Simulation summary

ωB97M-V with measured sublimation enthalpies and rev-vdW-DF2's formation energy of the solid run on the reaction 1/2 [ScCl3]2(g) + SiCl4(g) + 7/2 H2(g) → ScSi(s) + 7 HCl(g) (remark: this method missed its lab check) finished: 298 K reaction enthalpy = 6.41 eV
r²SCAN on r²SCAN+rVV10 geometries run on hydroxylated monoclinic HfO2(-111), with 2.3 terminal OH and 2.3 bridging OH per nm², W atom (bonded to 6 Cl, and to O of the surface) of intact adsorbed WCl6, coverage 0.76 per nm² (remark: at best metastable, as a reacted form is lower; a bond of the surface opens) finished: net Bader charge of the tungsten atom in the ground state = 2.52 e
r²SCAN+rVV10//rev-vdW-DF2 run on (CH3)3CNH2* → CH3C(CH2)(CH3)NH2* + H* step on the (0001) facet of Ru precovered with 1.3 hfac per nm², 1.59 nm² cell, hfac: hexafluoroacetylacetonate (remark: the same calculation in rev-vdW-DF2 missed its lab check on clean surfaces' barriers; the clean surface's cell may differ in width) finished: transition-state energy relative to that on the clean surface, both referenced to the gas phase = -0.69 eV
HSE06 (partly with r²SCAN force constants) + T-matrix and Boltzmann transport run on zinc blende AlP (space group F-43m, no. 216), iron substituting for aluminum, neutral defect with 5 unpaired electrons, concentration 1 × 10²⁰ cm⁻³ (remark: the same calculation in r2SCAN missed its lab check; leaves out scattering by the defect's spin or reorientation) finished: lattice contribution to thermal conductivity at 300 K including boundary scattering with L_b = 20 nm = 11.7 W/m·K, lattice contribution to thermal conductivity at 300 K including boundary scattering with L_b = 100 nm = 24.6 W/m·K, lattice contribution to thermal conductivity at 300 K including boundary scattering with L_b = 1000 nm = 43.6 W/m·K
r²SCAN ΔSCF on r²SCAN+rVV10 geometries run on bare MgO(100), C atom (bonded to 3 H and C; one of 4 alike) of intact adsorbed Si(OEt)4, coverage 0.71 per nm² (remark: not checked against measurements) finished: C 1s XPS binding-energy shift relative to C bonded to 3 H and C in gaseous TEOS = -0.77 eV, initial-state part of the C 1s shift (relative to C bonded to 3 H and C in gaseous Si(OEt)4) = 0.11 eV, final-state (screening) part of the C 1s shift (relative to C bonded to 3 H and C in gaseous Si(OEt)4) = -0.88 eV
r2SCAN run on α-quartz SiO2, vacancy–vacancy complex (V_{O}–V_{O}), spin magnetic moments of 1 and 0 μB in charge states +3 and +2, respectively, metastable in charge state +2 (remark: one charge is never the lowest (negative U); an unsure charge correction; such energies were too low in their lab check) finished: vertical PL energy, conduction band electron captured by the defect at q = +3 = 2.78 eV, vertical valence-band-to-defect transition energy, initial charge +3 = 3.83 eV
r2SCAN run on monoclinic ZrO2, lanthanum–carbon complex (La_{Zr}–C_{O}), charge -1, at a 4-fold site of O, C1 symmetry, atom: the defect's C, with 1 O, 3 Zr and 1 La as neighbours finished: ω_E (stiffest axis, all other atoms clamped) = 817 cm-1, second-highest vibrational wavenumber from the single-atom partial Hessian (all other atoms frozen) = 629 cm-1, ν̃_E (softest axis, all other atoms fixed) = 507 cm-1
PBEsol on r²SCAN+rVV10 geometries run on NaCl-type MgO–ZnO superlattice with (111) orientation, period of 2 + 2 cation planes, relaxed to zero stress, R-3m, pseudocubic frame with a ≤ b ≤ c (remark: this method missed its lab check) finished: electronic dielectric constant along a = 4.08, b-axis optical permittivity = 4.08, high-frequency dielectric constant along c = 4.08
PBE0-D3(BJ) on r²SCAN+rVV10 geometries run on OH-containing amorphous SiO2 (OH/Si molar ratio 1/6, cell composition Si36O75H6), reaction Si-O + H2S → Si-SH + H-O of one molecule with one Si-O bond, attack at the Si of one SiO4 unit, 1.61 Å bond taken as typical, leaving O shared by 2 Si with a bridging angle of 156° (remark: the same calculation in r2SCAN+rVV10 missed its lab check on reaction energies; the glass is a bond-switching model) finished: energy of reaction from the separated gas molecule and glass, negative when energetically favored = 1.16 eV
r²SCAN on r²SCAN+rVV10 geometries run on p(2×2)-O/Ir(111) (0.25 ML, fcc hollow), O atom (in Cl3OW; bonded to W) of reacted WOCl4 (split into Cl3OW (on Ir and O) and Cl (on Ir)), coverage 0.98 × 10¹⁴ cm⁻² (remark: other products may be lower) finished: net Bader charge of the oxygen atom in the ground state = -0.76 e, net Bader charge of the core-ionized oxygen atom, core-hole charge included = -0.56 e, core-hole-induced increase in the adsorbate's Bader electron count (overestimates CT) = 0.92
r2SCAN run on In-Ga-Zn oxide (amorphous, 2:1:1 metal atomic ratio), O atom (bonded to 1 In and 2 Ga; 3.47 Å from the defect) at an O vacancy with one H 3.7 Å away (charge -1; as H on metal; the missing O was bonded to 1 In, 1 Ga and 1 Zn; the metals nearest to the vacant site are In at 2.2 Å, In at 2.6 Å, Ga at 3.3 Å, Zn at 3.6 Å and Ga at 3.8 Å) (remark: such values missed their lab check; a learned potential made the glass; it may ionize in a larger cell; metals trap two of the electrons, and in HSE06 such forms are almost never as stable as charge +1; includes a lasting rearrangement of the glass) finished: ¹⁷O C_Q = 5.95 MHz, electric field gradient asymmetry parameter = 0.59
PBE0-D3(BJ)/SMD//B3LYP-D4 with no outer waters run on [Rh(H2O)6]³⁺ + C3H3N2⁻ ⇌ [Rh(C3H4N2)(OH)(H2O)4]²⁺ + H2O in water, ligand, in any protonation state: imidazole (remark: the same calculation in ωB97M-V/SMD missed its lab check; the method's mean absolute error on like measurements is 10.0 log units) finished: base-10 logarithm of the binding constant K at 25 °C = 36.4
PBEsol on HSE06 geometries run on w-AlN, vacancy–sulfur complex (V_{Al}–S_{N}), charge +1, spin 3/2, about Cs symmetry, nucleus: Al with 4 N at 1.88 to 1.89 Å, 1.88 Å from the atom with the most spin, mean of 2 alike, the lower in isotropic coupling's size of 2 such (remark: the ground state is unsure) finished: quadrupole coupling constant C_Q(²⁷Al) = 3.87 MHz, site spin magnetisation (Voronoi-cell integration) = 0.003 electrons
DD-r²SCAN run on 4H-SiC, sulfur–oxygen complex (S_{C}–O_{C}), lowest-energy configuration for each charge state (remark: its two charges lie on unlike sites or axes; not checked against measurements) finished: (+2/+1) level relative to the valence band maximum = 2.81 eV, pressure coefficient of the (+2/+1) charge transition level with respect to the valence band edge = 7 meV/GPa, pressure coefficient of the depth of the (+2/+1) charge transition level below the conduction band edge = -4 meV/GPa
transition-state theory with Eckart tunneling on PBE0-D3(BJ)//ωB97X-D3(BJ) run on gas-phase reaction TiI4 + CH3CH2OH → Ti(CH3CH2O)I3 + HI (remark: the same calculation in ωB97M-V missed its lab check on rates) finished: log10(k_∞/cm³ molecule⁻¹ s⁻¹) at 100 °C = -15.8, log10(k_∞/cm³ molecule⁻¹ s⁻¹) at 200 °C = -15.5, log10(k_∞/cm³ molecule⁻¹ s⁻¹) at 300 °C = -15.2, log10(k_∞/cm³ molecule⁻¹ s⁻¹) at 400 °C = -15.0
r2SCAN run on In-Ga-Zn oxide (amorphous, 10:1:1 metal atomic ratio), Zn atom (bonded to 4 O; 3.53 Å from the defect) at an O vacancy holding one H (charge +1; as H on metal; the missing O was bonded to 3 In and 1 Zn; nearest metals In at 2.2 Å, In at 2.3 Å, Zn at 2.7 Å, In at 2.7 Å and Zn at 3.6 Å) (remark: such values missed their lab check; a learned potential made the glass) finished: ⁶⁷Zn NMR quadrupolar coupling parameter C_Q = 20.3 MHz, electric field gradient asymmetry parameter = 0.57